MgHfWO6 in R3 | r2SCAN, for one domain at 0 K | unsigned longitudinal piezoelectric modulus d in the c direction 4.5 pC/N
ScAlN2 in Pna21 | r2SCAN, for one domain at 0 K | unsigned longitudinal piezoelectric modulus d in the c direction 47.4 pC/N
triclinic Na2CaMg3Al2S8 in P1, No. 1 | r2SCAN, for one domain at 0 K | unsigned longitudinal piezoelectric modulus d in the c direction 33.6 pC/N
guyanaite (CrO(OH)) in Pmn2_1, No. 31 | r2SCAN+U, for one domain at 0 K | unsigned longitudinal piezoelectric modulus d in the c direction 1.1 pC/N